compound & case & theory & remark & Bader charge of the reacting S atom at the transition state [e] \\
\hline
clean (110) surface of tungsten & reaction C2H5S* + H2 → C2H6S + H* at a full inhibitor layer of diethyl sulfide (bound by Et2S → C2H5S* + C2H5*; 2.7 per nm²), surface cell area 1.48 nm² & r2SCAN+rVV10 & the reference surface relaxed to a lower form; the saddle covers only an earlier part of the step & -0.73 \\
clean (110) surface of molybdenum & reaction C6H5S* + H2 → PhSH + H* at a full inhibitor layer of benzenethiol (bound by PhSH → C6H5S* + ½ H2; 2.0 per nm²), surface cell area 1.54 nm² & r2SCAN+rVV10 & the saddle covers only an earlier part of the step; the saddle may be that of another motion & -0.48 \\